Simulation summary

Si(100)-(2×1), with one H on each dimer atom, etch step (*Si)SiF3 + HCl(g) → *SiH + SiClF3(g) (HCl breaking the last Si-Si back bond; once the site has reacted with 2 HF), 1.18 nm² cell by transition-state theory on HSE06-D3(BJ)//r²SCAN+rVV10 (remark: r2SCAN+rVV10 missed its lab check on barriers; a lower path may exist; other bonds change too) => log10 of the rate of crossing the barrier in s⁻¹ (from the gas at 1 Torr, per free site, 25 °C) -25.6, log10 of the rate of crossing the barrier in s⁻¹ (from the gas at 1 Torr, per free site, 250 °C) -13.6, log10 of the rate of crossing the barrier in s⁻¹ (from the gas at 1 Torr, per free site, 600 °C) -7.0, log10 of the rate constant of crossing the barrier in s⁻¹ (from the adsorbed state, 25 °C) -19.6, log10 of the rate constant of crossing the barrier in s⁻¹ (from the adsorbed state, 250 °C) -6.4
alpha-cristobalite SiO2 (101) surface, single silanol coverage 4.9 /nm², reaction O-MoCl4* + H2O → O-MoCl3(OH)* + HCl (co-reactant's ligand exchange; following O-H* + MoCl5 → O-MoCl4* + HCl; the grafted Mo is bonded to one O of the surface), 1.63 nm² simulation cell by transition-state theory on HSE06-D3(BJ)//r²SCAN+rVV10 (remark: r2SCAN+rVV10 missed its lab check on barriers; a lower path may exist; the products lie above the transition state) => log10 of the rate of crossing the barrier in s⁻¹ (from the gas at 1 Torr, per free site, 200 °C) 1.1, log10 of the rate of crossing the barrier in s⁻¹ (from the gas at 1 Torr, per free site, 300 °C) 1.1, log10 of the rate of crossing the barrier in s⁻¹ (from the gas at 1 Torr, per free site, 400 °C) 1.0, log10 of the rate constant of crossing the barrier in s⁻¹ (from the adsorbed state, 100 °C) 0.6, log10 of the rate constant of crossing the barrier in s⁻¹ (from the adsorbed state, 200 °C) 3.1, log10 of the rate constant of crossing the barrier in s⁻¹ (from the adsorbed state, 300 °C) 4.7
Si(110) surface with its remaining dangling bonds terminated by H, reaction SiH4(g) → SiH3* + H* (dissociative adsorption) at two bonded surface atoms (bare Ge and bare Ge), 1.25 nm² simulation cell by transition-state theory on r²SCAN+rVV10 (remark: this method missed its lab check on barriers) => log10 of the rate of crossing the barrier in s⁻¹ (from the gas at 1 Torr, per free site, 400 °C) -0.3, log10 of the rate of crossing the barrier in s⁻¹ (from the gas at 1 Torr, per free site, 600 °C) 0.4, log10 of the rate of crossing the barrier in s⁻¹ (from the gas at 1 Torr, per free site, 800 °C) 1.0, log10 of the rate of crossing the barrier in s⁻¹ (from the gas at 1 Torr, per free site, 1000 °C) 1.3, log10 of the rate constant of crossing the barrier in s⁻¹ (from the adsorbed state, 400 °C) 6.8, log10 of the rate constant of crossing the barrier in s⁻¹ (from the adsorbed state, 600 °C) 7.9